| compound | method | remark | stretching force constant between antimony and each of its 4 nearest gallium atoms [eV/Å²] |
|---|---|---|---|
| GaSb | PBEsol | the host's gap nearly or wholly closes in this functional | 5.1 |